Computed values

r²SCAN gives the θ-CuAl2 (112)[1-10] symmetric tilt grain boundary with Co replacing Cu (segregant areal density 1.21 nm^-2) (remark: not checked against measurements; may include another fault beside the boundary; a lower structure may exist) a minimum E_seg with respect to an equivalent bulk CuAl2 site (negative if bound) of -0.54 eV.